DFT results

| Crystal | Symmetry | System | Method | Remark | Result |
|---|---|---|---|---|---|
| crystalline InGaZnO<sub>4</sub> (R3m) containing 7.7×10²⁰ cm⁻³ of substitutional Al on 6.25% of the In positions | - | layered Ga/Zn ordering, periodically repeated neutral impurities, r2SCAN lattice of the pure host crystal, spin-orbit coupling not included | r²SCAN | not checked against measurements | scattering potential of the dopant for conduction electrons (product of cell volume and r.m.s. matrix element, wave vector change 0.60 Å⁻¹, 1.09 eV from the band edge) 47 eV Å³ |
| amorphous Ga-Zn oxide (Ga:Zn = 5:1) | - | O vacancy (charge +1; the missing O was bonded to 3 Ga; nearest metals Ga at 1.8 Å, Ga at 2.1 Å, Ga at 2.6 Å, Ga at 3.1 Å and Ga at 3.1 Å) | r²SCAN | not checked against measurements; a learned potential made the glass; this form is never the stable one in HSE06 | In, Ga and H hyperfine-induced ESR width (SD of the full spectrum about its centre) 170.4 mT; square root of the second central moment of the full EPR spectrum due to In, Ga and H hyperfine interactions without the nucleus contributing most 4.2 mT; unpaired-spin participation ratio relative to the cell size (about 170 atoms) 0.019 |
| amorphous InGaZnO<sub>4</sub> generated with a cooling rate of 3 K/ps | - | O atom (neighbours Ga at 1.84 Å (which has 4 O), Ga at 1.91 Å (5 O), Zn at 2.09 Å (4 O), In at 2.65 Å (6 O); 2.54 Å from the defect) at interstitial H (charge -1; as H on metal; nearest metals Zn at 1.8 Å, Zn at 2.0 Å, Ga at 2.0 Å, Ga at 2.8 Å and Zn at 3.1 Å) | HSE06 on r2SCAN geometries | such values missed their lab check; a learned potential made the glass; usually not the lowest form at this charge | ¹⁷O C_Q -3.53 MHz; η<sub>Q</sub> 0.76 |
| gaseous MoOBr⁺ | - | triplet, cation of: bromooxomolybdenum | ωB97X-D3(BJ) | - | ω_1 (harmonic, 3 modes in ascending order) 153 cm^-1; ω_2 (harmonic, 3 modes in ascending order) 353 cm^-1; ω_3 (harmonic, 3 modes in ascending order) 1165 cm^-1 |
| gas-phase dissociative electron attachment e⁻ + Ga(SiMe3)Cl2 → Ga(SiMe3)Cl + Cl⁻ | - | - | PBE0-D3(BJ)//ωB97X-D3(BJ) | not checked against measurements | minimum energy thermochemically required for the reaction at 0 K 0.75 eV |
| pristine (001) facet of m-HfO<sub>2</sub> | - | surface Hf atom (bonded to 6 O; 0.9 Å below the adsorbate-free surface's top heavy atom) beside reacted acetylacetone (enol) (split into C5H7O2 (on Hf) and H (on O)), surface coverage 0.95 nm⁻² | r2SCAN+rVV10 | the surface is metastable, as it has a lower form; other products may be lower | min. Hf-O bond distance 2.04 angstrom; length of the longest hafnium–oxygen bond 2.22 angstrom |
| the gas-phase dissociative electron attachment e⁻ + ZnCpMe → ZnMe⁻ + Cp | - | - | r2SCAN-D4//ωB97X-D3(BJ) | not checked against measurements | minimum energy thermochemically required for the reaction at 0 K 2.20 eV |
| fluorinated anatase TiO2(001), with 4.7 terminal F per nm² | - | surface O atom (bonded to 2 Ti; 0.9 Å below the surface's top heavy atom; one of 6 alike) | r2SCAN+rVV10 | the real surface's full reconstruction is left out | min. O-Ti bond distance 1.79 angstrom; length of the longest oxygen–titanium bond 1.82 angstrom |
| reaction Ni(acac)2* → Ni(CH3C(O)CC(CH3)O)(acac)* + H* on Al/Ni-terminated NiAl(110) precovered with 1.8 acac per nm² | - | 1.64 nm² cell, acac: acetylacetonate | RPBE//rev-vdW-DF2 | the reactant is unbound in this method, so this means little | forward activation barrier from the adsorbed reactant 1.94 eV |
| Sc-doped wurtzite GaN with Sc on 25% of cation sites | - | (0001) film, -2% biaxial strain, one Ga<sub>36</sub>Sc<sub>12</sub>N<sub>48</sub> SQS, single-domain | LDA | the same calculation in r2SCAN+rVV10 missed its lab check | out-of-plane d<sub>33</sub>,f of a substrate-clamped film 3.17 pm/V |
| an extra Ru atom in hydrogenated amorphous silicon carbonitride (SiCN:H) with 39% H | - | charge +3, mean over cells' lowest sites | r²SCAN | this method missed its lab check; the glass is a bond-switching model; charge or spin leaves the guest in some cells; an electronic state is unsure | separation of the ruthenium atom from its closest neighbor 1.63 angstrom |
| silicon (100) surface, 2×1 dimer reconstruction, with one hydrogen atom on each dimer atom | - | reaction BuSH → SBu* + H* (by S-H scission, opening one of the surface's Si-Si bonds; BuSH = butanethiol), 1.18 nm² supercell | optB88-vdW//r2SCAN+rVV10 | r2SCAN+rVV10 missed its lab check on barriers | activation barrier from the adsorbed state 1.34 eV; transition-state energy relative to the separated reactants 0.83 eV |
| 8-formula-unit CaTiO<sub>3</sub> perovskite supercell with 1 La substituted for Ca and 1 N for O | - | stress-free P1 cell, most stable ordering found, pseudocubic frame with a ≤ b ≤ c | GGA-PBEsol | not checked against measurements; functionals disagree on how polar it is; the cell is polar, so this may be a frozen ferroelectric's response; includes local shifts around the defects | ionic polarization calculated from formal charges 5.8 μC/cm² |
| TiSi | Pnma, #62 | Pt-for-Ti substitution | r²SCAN | - | ΔV<sub>rel</sub>, 192-site supercell 0.2 Å^3; separation between the defect atom and its nearest Si neighbour 2.48 angstrom; off-center displacement of the Pt defect atom 0.10 angstrom; Bader charge on the Pt point-defect atom -1.06 e |
| h-BN | P6<sub>3</sub>/mmc, #194 | O interstitial defect | DD-RSH-CAM | a further charge may be stable; a lower state may be missing; this method missed its lab check | highest stable charge state 0.00 e; lowest thermodynamically stable charge state -2 e |
| Gd-substituted polar orthorhombic HfO<sub>2</sub> with Gd on 6.25% of cation sites and 1.56% of the O sites vacant to compensate it | - | (111)-oriented film at +1% biaxial strain, single Hf<sub>30</sub>Gd<sub>2</sub>O<sub>63</sub> special quasirandom structure | r2SCAN+rVV10 | - | mean Bader charge on Gd atoms 2.20 e; mean Bader charge on Hf atoms 2.73 e; mean Bader charge on O atoms -1.37 e |
| aqueous ionization of [Y(HO<sub>2</sub>)<sub>2</sub>(H<sub>2</sub>O)<sub>5</sub>]⁺ to [Y(HO<sub>2</sub>)<sub>2</sub>(OH)(H<sub>2</sub>O)<sub>3</sub>] and H⁺ accompanied by H<sub>2</sub>O loss | - | ligand, in any protonation state: peroxide | ωB97M-V/SMD//B3LYP-D4 with 12 explicit outer waters plus a DLPNO-CCSD(T) correction found without them | the same calculation in ωB97M-V/SMD missed its lab check; the method's mean absolute error on like measurements is 1.9 log units | pKa (25 °C) 8.4 |
| Ru(0001) with a quarter monolayer of atomic oxygen adsorbed at hcp hollows in a (2×2) arrangement | - | Cl atom (in Cl4Si2; bonded to Si, and to Ru of the surface; Cl-Si 2.13 Å, Cl-surface Ru 2.55 Å) of reacted Si2Cl6 (split into Cl4Si2 (on O and Ru) and 2 × Cl (on Ru)), surface coverage 0.99 nm⁻² | RPBE ΔSCF on r2SCAN+rVV10 geometries | not checked against measurements; other products may be lower | Cl 2p3/2 binding energy shift relative to Cl bonded to Si in gas-phase Si<sub>2</sub>Cl<sub>6</sub> (work function of the adsorbate-free surface added) -1.82 eV |
| gas-phase protolysis Rh(acac)(cod) + HCl → Rh(cod)Cl + Hacac | - | Hacac: acetylacetone (enol), acac: acetylacetonate, cod: 1,5-cyclooctadiene | PW6B95-D3(BJ)//ωB97X-D3(BJ) | the same calculation in ωB97M-V missed its lab check on transition metals' reaction enthalpies | reaction enthalpy ΔH<sub>r</sub> (298 K) 43.3 kJ/mol |
| fluorite-type CoSi<sub>2</sub> | Fm-3m, #225 | B-for-Si substitution paired with a vacant Si site, at the lowest point of the migration energy curve | GGA-PBEsol | a rival form or path lies close; not checked against measurements | lowest eigenvalue of the elastic dipole tensor (positive for lattice expansion) -24.6 eV; P<sub>2</sub>, elastic dipole tensor eigenvalue with P<sub>1</sub> ≤ P<sub>2</sub> ≤ P<sub>3</sub> (positive for expansion) -16.2 eV; highest principal component of the elastic dipole tensor, P<sub>max</sub> (positive for expansion of the host) -6.9 eV |
| gas-phase reaction NbCl4(OEt) → NbCl4 + OEt | - | - | CCSD(T)//PBE0-D3(BJ) | not checked against measurements | bond dissociation energy at 298 K (as an enthalpy) 334.1 kJ/mol |
| amorphous In-Ga-Zn-O (In:Ga:Zn = 1:1:2) | - | Zn atom (bonded to 4 O; 2.97 Å from the defect) at interstitial H (charge -1; as H on metal; nearest metals Ga at 1.6 Å, Zn at 2.1 Å, Zn at 3.0 Å, In at 3.2 Å and Zn at 3.3 Å) | HSE06 on r2SCAN geometries | such values missed their lab check; a learned potential made the glass; usually not the lowest form at this charge; includes a lasting rearrangement of the glass | C_Q (e²qQ/h) of ⁶⁷Zn -17.4 MHz |
| α-cristobalite SiO<sub>2</sub>(101) surface with 4.9 single silanol groups per nm² | - | C atom (in a molecule with no bond to the surface; bonded to H and 2 C) of intact adsorbed 2,2,6,6-tetramethyl-3,5-heptanedione (enol), surface coverage 0.61 nm⁻² | PBEsol ΔSCF on r2SCAN+rVV10 geometries | not checked against measurements | core-level C 1s binding-energy shift (relative to C bonded to H and 2 C in gaseous Hthd) 0.44 eV |
| polar o-ZrO<sub>2</sub> with 6.25% of the cations replaced by Ce | - | ε = 0% (biaxial), (001) film, Zr<sub>30</sub>Ce<sub>2</sub>O<sub>64</sub> SQS supercell, uniform P reversal, oxygen moving across the cation planes via a Pbcm structure | r²SCAN | not checked against measurements | ferroelectric switching barrier 145.5 meV per formula unit; ΔE(reversed − initial), same dopant site occupancy -0.1 meV per formula unit; ½ΔP on switching, c-axis component 69.8 μC/cm² |
| SiO2 on the polar faces of 4H-SiC | - | added C atom (bonded to 2 C at 1.47 to 1.49 Å and 2 Si at 1.95 to 2.01 Å; 2.2 Å into the 4H-SiC from the interface at the C face (000-1) of 4H-SiC) at interstitial C (charge -1; spin moment 1 μB; 2.2 Å into the 4H-SiC from the interface at the C face (000-1) of 4H-SiC) in a stack | HSE06 | one small model of the interface | ground-state intrinsic atomic orbital charge q<sub>IAO</sub> of C -0.49 e |
| AlCpCl2 adsorbed on Al-terminated RuAl(100) | - | - | rev-vdW-DF2 | this method missed its lab check | E<sub>ad</sub> (negative = bound) -2.45 eV; ΔE<sub>f</sub> [Al(s), CH<sub>4</sub>(g), HCl(g), H<sub>2</sub>(g) reference] 1.20 eV |
| amorphous Ga2O3 | - | O atom (bonded to 3 Ga; 3.79 Å from the defect) at interstitial H (charge +1; as a hydroxyl; nearest metals Ga at 2.4 Å, Ga at 2.5 Å, Ga at 2.7 Å, Ga at 3.1 Å and Ga at 3.3 Å) | HSE06 on r2SCAN geometries | such values missed their lab check; a learned potential made the glass; includes a lasting rearrangement of the glass | ¹⁷O C_Q 6.37 MHz |
| gas-phase ion-pair process e⁻ + PH<sub>2</sub>(NCO) → PH<sub>2</sub>⁺ + NCO⁻ + e⁻ | - | - | B2GP-PLYP-D3(BJ)//ωB97X-D3(BJ) | not checked against measurements | minimum energy thermochemically required for the reaction at 0 K 9.82 eV |
| OsLa<sub>3</sub> | Pnma, #62 | r²SCAN geometry, c < a < b setting | PBEsol + Boltzmann transport with a constant mean free path | not checked against measurements | [ρ(B) − ρ(0)]/ρ(0) (orbital, B ⊥ J, mean of three axes, Bλ = 100 T nm) 7.1 %; [ρ(B) − ρ(0)]/ρ(0) (orbital, B ⊥ J, mean of three axes, Bλ = 1000 T nm) 120 %; longitudinal Lorentz-force magnetoresistance Δρ/ρ<sub>0</sub> (three-axis mean, B × mean free path = 100 T nm) 3.6 %; longitudinal Lorentz-force magnetoresistance Δρ/ρ<sub>0</sub> (three-axis mean, B × mean free path = 1000 T nm) 39 % |
| tetragonal Hf<sub>0.5</sub>Zr<sub>0.5</sub>O<sub>2</sub>:Sn (P42/nmc, Sn at 18.8% of cations) | - | cell and ions relaxed to zero stress, single Hf<sub>13</sub>Zr<sub>13</sub>Sn<sub>6</sub>O<sub>64</sub> SQS cell | r2SCAN+rVV10 | - | mean Bader charge on Sn atoms 2.59 e; mean Bader charge on Hf atoms 2.74 e; mean Bader charge on Zr atoms 2.70 e; mean Bader charge on O atoms -1.35 e |
| V_O defect in a stack of a-Al<sub>2</sub>O<sub>3</sub> sandwiched between Mo(110) electrodes | - | interface #2, 3.3 Å from the electrode's outermost atomic layer, in amorphous Al<sub>2</sub>O<sub>3</sub>, CN = 3 (Al), 8.9×10¹³/cm² | r²SCAN | one site in one model; includes a wider rearrangement of the stack; another form of the defect shifts it differently; only its sign was checked against measurements | electron barrier shift (positive for an increase in effective work function) -0.60 eV |
| Ir(111), with a quarter layer of O in fcc hollows (2×2) | - | I atom (in HfI3; bonded to Hf) of reacted HfI4 (split into HfI3 (on Ir and O) and I (on Ir)), coverage 0.98 per nm² | RPBE ΔSCF on r2SCAN+rVV10 geometries | not checked against measurements; other products may be lower; a charge-transfer final state, so the main line may lie higher | I 3d5/2 binding energy shift relative to I bonded to Hf in gas-phase HfI<sub>4</sub> (work function of the adsorbate-free surface added) -1.86 eV |